Calculated properties

## H$_{2}$SO$_{4}$-assisted hydrolysis of the Si–O bond in the SiO$_{2}$ cluster model Si(OH)$_{3}$-OSiH$_{3}$ in aqueous solution, 1 M pre-complexed etchant, +3 explicit H2O, associative route
ωB97M-V/SMD//B3LYP-D4 results
remark: this method missed its lab check
ΔE$_{el}$(separated reactants → reactant complex): -52.3 kJ mol⁻¹
electronic energy ΔE of transition state 1 (hydrogen transfer and Si–O bond formation) referenced to the free reactants: 6.9 kJ mol⁻¹
ΔE$_{el}$ (separated reactants → INT1 adduct): 0.7 kJ mol⁻¹
second-step (H transfer) transition-state electronic energy relative to the reactants at infinite separation: 14.2 kJ mol⁻¹
E$_{elec}$ rel. to isolated reactants (2nd intermediate, adduct): 7.0 kJ mol⁻¹
ΔE$_{el}$ of the Si–O bond-breaking transition state TS3 vs. separated reactants: 7.7 kJ mol⁻¹

## the aqueous cleavage of the Si-O bond of Si(OH)2F-OSiH3 (a cluster model of SiO2) by HF2⁻ with NH4⁺, 3 further explicit waters, etchant at 1 mol/L, its parts already together, associative path
ωB97M-V/SMD//B3LYP-D4 results
remark: this method missed its lab check
ΔE$_{el}$(separated reactants → reactant complex): -54.6 kJ mol⁻¹
electronic energy ΔE of transition state 1 (hydrogen transfer and Si–F bond formation) referenced to the free reactants: -36.1 kJ mol⁻¹
ΔE$_{el}$(separated reactants → intermediate adduct): -61.6 kJ mol⁻¹
relative electronic energy of transition state 2 (Si-O scission and H transfer, separated reactants as zero): -33.2 kJ mol⁻¹
electronic energy of the product complex relative to the isolated reactants: -75.7 kJ mol⁻¹

## Si–N bond cleavage in Si(NH$_{2}$)$_{3}$-NH$_{2}$ (silicon nitride cluster model) via acid hydrolysis with aqueous H$_{3}$O⁺, plus 3 explicit H2O, etchant conc. 1 M, proceeding associatively
ωB97M-V/SMD//B3LYP-D4 results
remark: this method missed its lab check
ΔE$_{el}$(separated reactants → reactant complex): -93.2 kJ mol⁻¹
electronic energy of TS1 (Si–O bond formation) relative to the isolated reactants: -79.6 kJ mol⁻¹
ΔE$_{el}$ (separated reactants → INT1 adduct): -101.2 kJ mol⁻¹
E$_{el}$(TS2, 3 H transfers) − E$_{el}$(separated reactants): -84.8 kJ mol⁻¹
E$_{elec}$ rel. to isolated reactants (2nd intermediate, adduct): -176.2 kJ mol⁻¹
ΔE$_{el}$ of the Si–N bond-breaking transition state TS3 vs. separated reactants: -120.0 kJ mol⁻¹

## In(OH)$_{2}$(H$_{2}$O)–PH$_{2}$ + H$_{3}$O⁺(aq) (In–P acid hydrolysis, InP cluster model), 1 M etchant, +3 explicit H2O, hydrolytic cleavage
ωB97M-V/SMD//B3LYP-D4 results
remark: this method missed its lab check; includes the metal's uptake of water; the metal may hold too few waters
ΔE$_{el}$(separated reactants → reactant complex): -125.3 kJ mol⁻¹
electronic energy of the first transition state relative to the separated reactants (H transfer): -4.8 kJ/mol
electronic energy of the intermediate relative to the separated reactants (with the bond whole and no new group other than water on the metal): -69.3 kJ/mol
second-step (In–P bond scission) transition-state electronic energy relative to the reactants at infinite separation: -59.3 kJ mol⁻¹
electronic energy of the product complex relative to the isolated reactants: -67.2 kJ mol⁻¹

## aqueous cleavage of the Si-O bond of Si(CH2CH2CF3)(OH)2-OSiH3 (a cluster model of a low-k film or a silane's monolayer) by F⁻, plus 3 explicit H2O, etchant conc. 1 M, proceeding associatively
ωB97M-V/SMD//B3LYP-D4 results
remark: this method missed its lab check
ΔE$_{el}$(separated reactants → reactant complex): -60.3 kJ mol⁻¹
electronic energy of TS1 (Si–F bond formation) relative to the isolated reactants: -40.8 kJ mol⁻¹
ΔE$_{el}$(separated reactants → intermediate adduct): -47.8 kJ mol⁻¹
second-step (Si–O bond scission) transition-state electronic energy relative to the reactants at infinite separation: -22.0 kJ mol⁻¹
electronic energy of the product complex relative to the isolated reactants: -39.2 kJ mol⁻¹

## aqueous oxidation of the Si-Si bond of SiH3-SiH3 (a cluster model of silicon) by H2O2 with NH3, 3 more explicit waters, c(etchant) = 1 mol/L, etchant preassembled, oxidation in multiple steps
ωB97M-V/SMD//B3LYP-D4 results
remark: this method missed its lab check
ΔE$_{el}$(separated reactants → reactant complex): -19.2 kJ mol⁻¹
electronic energy of TS1 (Si–O bond formation) relative to the isolated reactants: -0.1 kJ mol⁻¹
ΔE$_{el}$(separated reactants → intermediate adduct): -5.6 kJ mol⁻¹
electronic energy of the second transition state relative to the separated reactants (Si-O forms, Si-Si breaks and O-O breaks): 32.9 kJ/mol
electronic energy of the product complex relative to the isolated reactants: -535.2 kJ mol⁻¹

## aqueous cleavage of the Si-O bond of Si(CH2NH2)(OH)2-OSiH3 (a cluster model of a low-k film or a silane's monolayer) by HF, plus 3 explicit H2O, etchant conc. 1 M, proceeding associatively
ωB97M-V/SMD//B3LYP-D4 results
remark: this method missed its lab check
ΔE$_{el}$(separated reactants → reactant complex): -107.9 kJ mol⁻¹
electronic energy of TS1 (Si–F bond formation) relative to the isolated reactants: -88.4 kJ mol⁻¹
ΔE$_{el}$(separated reactants → intermediate adduct): -114.3 kJ mol⁻¹
second-step (Si–O bond scission) transition-state electronic energy relative to the reactants at infinite separation: -69.2 kJ mol⁻¹
electronic energy of the product complex relative to the isolated reactants: -81.9 kJ mol⁻¹

## aqueous-phase Ge–O bond scission by HF + H$_{3}$O⁺ in the GeO$_{2}$ model cluster Ge(OH)$_{3}$-OGeH$_{3}$, 1 M pre-complexed etchant, +3 explicit H2O, associative route
ωB97M-V/SMD//B3LYP-D4 results
remark: this method missed its lab check
ΔE$_{el}$(separated reactants → reactant complex): -52.5 kJ mol⁻¹
electronic energy of the first transition state (Ge–F bond formation with 2 hydrogen transfers) with respect to the isolated reactants: -33.7 kJ mol⁻¹
ΔE$_{el}$ (separated reactants → INT1 adduct): -78.7 kJ mol⁻¹
E$_{el}$(TS2, 2 H transfers) − E$_{el}$(separated reactants): -59.6 kJ mol⁻¹
E$_{elec}$ rel. to isolated reactants (2nd intermediate, adduct): -81.8 kJ mol⁻¹
ΔE$_{el}$ of the Ge–O bond-breaking transition state TS3 vs. separated reactants: -52.8 kJ mol⁻¹

## aqueous oxidation of the Si-Si bond of Si(OSiH3)(SiH3)2-SiH3 (a cluster model of silicon under its native oxide) by peracetic acid, reactants plus 3 explicit H2O, etchant conc. 1 M, multistep oxidative route
ωB97M-V/SMD//B3LYP-D4 results
remark: this method missed its lab check
ΔE$_{el}$(separated reactants → reactant complex): -35.3 kJ mol⁻¹
electronic energy of the first transition state (Si–O bond formation with 2 hydrogen transfers) with respect to the isolated reactants: 11.5 kJ mol⁻¹
ΔE$_{el}$(separated reactants → intermediate adduct): 6.4 kJ mol⁻¹
electronic energy of the second transition state relative to the separated reactants (Si-O forms, Si-Si breaks, O-O breaks and H transfer): 35.3 kJ/mol
electronic energy of the product complex relative to the isolated reactants: -566.4 kJ mol⁻¹

## Sc–O bond cleavage in Sc(OH)$_{2}$(H$_{2}$O)-OSc(OH)$_{2}$(H$_{2}$O) (a cluster model of Sc$_{2}$O$_{3}$) by HF in aqueous solution, 3 additional explicit water molecules, 1 M etchant, pathway in which the metal first binds the incoming group
ωB97M-V/SMD//B3LYP-D4 results
remark: this method missed its lab check; includes the metal's uptake of water; the metal may hold too few waters; forms with a further bridge, which can be much lower, were left out
ΔE$_{el}$(separated reactants → reactant complex): -161.5 kJ mol⁻¹
electronic energy of TS1 (Sc–F bond formation) relative to the isolated reactants: -139.8 kJ mol⁻¹
electronic energy of the first intermediate (bond intact, new non-water ligand on the metal) relative to the separated reactants: -207.7 kJ mol⁻¹
E$_{el}$(TS2, 2 H transfers) − E$_{el}$(separated reactants): -139.8 kJ mol⁻¹
electronic energy of the second reaction intermediate referenced to the free reactants (before bond cleavage, metal bearing a new non-water ligand): -166.9 kJ mol⁻¹
ΔE$_{el}$ of the Sc–O bond-breaking transition state TS3 vs. separated reactants: -153.3 kJ mol⁻¹

## the aqueous cleavage of the Si-O bond of Si(OSiH3)2F-OSiH3 (a cluster model of SiO2) by water, 3 further explicit waters, in pure water, associative path
ωB97M-V/SMD//B3LYP-D4 results
remark: this method missed its lab check
ΔE$_{el}$(separated reactants → reactant complex): -31.7 kJ mol⁻¹
electronic energy of TS1 (Si–O bond formation) relative to the isolated reactants: -10.7 kJ mol⁻¹
ΔE$_{el}$ (separated reactants → INT1 adduct): -24.1 kJ mol⁻¹
E$_{el}$(TS2, 2 H transfers) − E$_{el}$(separated reactants): 5.7 kJ mol⁻¹
E$_{elec}$ rel. to isolated reactants (2nd intermediate, adduct): -11.4 kJ mol⁻¹
TS3 electronic energy (H transfer, vs. free reactants): -3.2 kJ mol⁻¹

## Si–Si oxidation reaction between the HO$_{2}$⁻ anion and the Si(SiH$_{3}$)$_{2}$(OH)–SiH$_{3}$ molecular cluster model of silicon in water, reactants plus 6 explicit H2O, etchant conc. 1 M, multistep oxidative route
ωB97M-V/SMD//B3LYP-D4 results
remark: this method missed its lab check
ΔE$_{el}$(separated reactants → reactant complex): -71.8 kJ mol⁻¹
electronic energy of TS1 (Si–O bond formation) relative to the isolated reactants: -46.3 kJ mol⁻¹
ΔE$_{el}$(separated reactants → intermediate adduct): -64.3 kJ mol⁻¹
electronic energy of the second transition state relative to the separated reactants (Si-O forms, Si-Si breaks, O-O breaks and H transfer): -42.6 kJ/mol
electronic energy of the product complex relative to the isolated reactants: -593.4 kJ mol⁻¹